Crystal; Space group; Case; Theory; Remark; Result; experiment
GeSeS; Pmm2, orthorhombic; -; r2SCAN+SOC; The undoped crystal's own electrons and holes change the coefficient by 10 μV/K or more up to 10¹⁸ per cm³ at 300 K, up to 10¹⁹ at 600 K and up to 10²⁰ at 900 K, and the second set's often at heavier doping and lower temperature too. Those values, of which some even have their sign reversed, hang on the gap, and on giving electrons and holes the same relaxation time. r2SCAN usually makes a gap too narrow. HSE06 gives these bands a gap of 0.92 eV; "undoped conductivity over relaxation time (c, 300 K) 0.0043 ×10¹⁸ per Ω m s; undoped conductivity over relaxation time (c, 600 K) 0.23 ×10¹⁸ per Ω m s; undoped conductivity over relaxation time (c, 900 K) 1.1 ×10¹⁸ per Ω m s"; -
Sr5B4TeO14; P4/mnc, tetragonal; -; DFT (r2SCAN); -; "rms displacement along one axis at 298 K (Sr) 0.119 Å; rms displacement along one axis at 298 K (B) 0.083 Å; rms displacement along one axis at 298 K (Te) 0.076 Å; rms displacement along one axis at 298 K (O) 0.118 Å"; -
AgTaO3; P4/mbm; electrons; HSE06+SOC; -; "Seebeck coefficient at 900 K (doping 1e+18 per cm³) -711 μV/K; Seebeck coefficient at 900 K (doping 1e+19 per cm³) -513 μV/K; Seebeck coefficient at 900 K (doping 1e+20 per cm³) -317 μV/K; Seebeck coefficient at 900 K (doping 1e+21 per cm³) -136 μV/K"; -
CrTiSbO6; P4_2nm, tetragonal; -; r2SCAN+U and HSE06; signs depend on the cell's orientation; "piezoelectric stress coefficient (e15) -0.49 C/m²; piezoelectric stress coefficient (e31) -0.50 C/m²; piezoelectric stress coefficient (e33) 0.16 C/m²"; -
ZnGe2F6; C2/c; -; r2SCAN+rVV10; without LO-TO splitting; highest zone-center phonon frequency 582 cm⁻¹; -
strontium aluminum phosphide (Sr3Al2P4); C2/c, monoclinic; electrons in the conduction band; r2SCAN+SOC; -; "highest power factor over relaxation time (300 K) 12 ×10¹⁰ W/(m K² s); highest power factor over relaxation time (600 K) 27 ×10¹⁰ W/(m K² s); highest power factor over relaxation time (900 K) 38 ×10¹⁰ W/(m K² s)"; -
K2AlF5·H2O; Cmcm, orthorhombic; -; DFT (r2SCAN); without LO-TO splitting; highest zone-center phonon frequency 3620 cm⁻¹; -
Tl2SiS3; P-1, triclinic; -; r2SCAN+rVV10; -; "highest phonon frequency 590 cm-1; highest longitudinal phonon frequency at gamma 590 cm-1; mean phonon frequency 191 cm-1; Debye temperature of the mean phonon frequency 366 K; widest phonon gap 98 cm-1; zero point energy 35.5 meV/atom"; -
2H-silicon carbide; P6_3mc, hexagonal; electrons in the conduction band; r2SCAN+SOC; -; "Seebeck coefficient at 600 K (doping 1e+18 per cm³) -512 μV/K; Seebeck coefficient at 600 K (doping 1e+19 per cm³) -316 μV/K; Seebeck coefficient at 600 K (doping 1e+20 per cm³) -138 μV/K"; -
molybdenum(VI) oxide (MoO3); Pna2_1, orthorhombic; -; DFT (r2SCAN); -; "electronic permittivity 5.30; ionic permittivity 43.1; refractive index 2.30; birefringence 0.486; reflectance below the gap 0.155; electronic polarisability 7.63 Å³ per formula unit"; MoO3 (Pnma): electronic permittivity 5.7, refractive index 2.3
Cd4BeS5; I-4; holes; HSE06+SOC; -; "highest power factor over relaxation time (300 K) 16 ×10¹⁰ W/(m K² s); highest power factor over relaxation time (600 K) 42 ×10¹⁰ W/(m K² s); highest power factor over relaxation time (900 K) 61 ×10¹⁰ W/(m K² s)"; -
tin iridium sulfide (Sn3IrS8); C2/m, monoclinic; T/K = 600; r2SCAN+rVV10; "metallic, and in good metals electrons carry most of the heat; the lattice part leaves out scattering by electrons, so may be too high"; "lattice thermal conductivity (a) 6.1 W/(m K); lattice thermal conductivity (b) 5.9 W/(m K); lattice thermal conductivity (c) 3.9 W/(m K)"; -
NH4LiBeF4; Pna21; electrons; HSE06+SOC; -; "Seebeck coefficient at 300 K (doping 1e+18 per cm³) -438 μV/K; Seebeck coefficient at 300 K (doping 1e+19 per cm³) -245 μV/K; Seebeck coefficient at 300 K (doping 1e+20 per cm³) -85 μV/K"; -
Pb2(C2O4)Cl2; C2/m, monoclinic; holes in the valence band; r2SCAN+SOC; -; "Seebeck coefficient at 300 K (doping 1e+18 per cm³) 720 μV/K; Seebeck coefficient at 300 K (doping 1e+19 per cm³) 522 μV/K; Seebeck coefficient at 300 K (doping 1e+20 per cm³) 325 μV/K; Seebeck coefficient at 300 K (doping 1e+21 per cm³) 142 μV/K"; -
Ba3SrSn2; Ibam; at 300 K; DFT (r2SCAN); -; "lattice thermal conductivity within one 100 nm grain (a) 0.54 W/(m K); lattice thermal conductivity within one 100 nm grain (b) 0.55 W/(m K); lattice thermal conductivity within one 100 nm grain (c) 0.62 W/(m K)"; -
CaAu4Sb2; Pnma; -; DFT (r2SCAN); -; states at Fermi level with spin-orbit coupling 0.37 per eV per atom; -